{"formula": "tetragonal trinickel phosphide", "xc": "r2SCAN", "field gradient Vzz (P) [×10²¹ V/m²]": -0.92, "field gradient's asymmetry (P)": 0.73}
{"formula": "CsTlInCl3", "sg": "No. 12", "xc": "r2SCAN+rVV10", "formation energy [eV per atom]": -1.48}